First-principles data

formula & space group & functional & electron effective mass [electron masses] \\
\hline
Ba$_{4}$As$_{2}$HBr & R$\bar{3}$m, rhombohedral & MGGAC & 0.64 \\
BaSr$_{2}$TiSn$_{2}$O$_{9}$ & P3m1, trigonal & hybrid DFT (HSE06) & 0.53 \\